CsKH4 [P1] by r2SCAN → effective hole mass 23° away from the [101] direction 1.2 m₀, effective hole mass 15° away from the [10−1] direction 1.9 m₀, hole mass 11° off the (010) normal 11 m₀
LiCaNpO5 [C2/c] by r2SCAN → effective hole mass parallel to b 2.0 m₀, hole effective mass m_h* at 18° from [100] 2.2 m₀, m_h* (18° from c*) 4.5 m₀